First-principles data

HSE06 hybrid DFT run on Ga5AlP4As2 (Cm) finished: computed band gap = 2.1 eV
r2SCAN meta-GGA run on Hg4 Se1 Te3 (Pmn2₁), substitutional phosphorus impurity at the selenium site (P_Se), 1 in 4 finished: computed energy of the lowest unoccupied state relative to the highest occupied state = 0.000 eV
r2SCAN meta-GGA run on Fe4PtPd2Ni3 (P4mm), (110) surface, 3.7 Å film finished: electronic DOS in a window of about ±0.2 eV centered on the Fermi energy = 0.713 states/eV per atom, spin polarization ratio near the Fermi energy = -55.83 %, largest on-site spin moment = 3.343 μB
r2SCAN+rVV10 run on Mg1 Mn2 Pd5 (C2/m), substitutional silver impurity at the palladium site (Ag_Pd) (next to 2 Mg, 4 Mn and 6 Pd), 1 in 20 finished: electronic DOS in a window of about ±0.4 eV centered on the Fermi energy = 0.326 states/eV per atom, cell spin magnetic moment = 0.067 μB, largest on-site spin moment = 4.206 μB
GGA-PBEsol run on CrFeIr2 (Pmm2), Mo substituting for Cr, 1 in 8 (remark: doubtful: the cells may be in different spin or electronic states, so their differences needn't come from the stated change) finished: energy of substitution = 0.0 eV
HSE06 hybrid DFT run on Ga3 In2 Ni1 Y3 (P6̄2m) finished: computed band gap = 0.0 eV
HSE06 hybrid DFT run on Sr1 Zn1 (Pnma), (001) face, 6.2 Å film finished: computed band gap = 0.0 eV
r2SCAN+SOC run on Au1 Ga4 Pd3 Sr2 (P4̄m2) finished: electronic DOS in a window of about ±0.4 eV centered on the Fermi energy = 0.478 states/eV per atom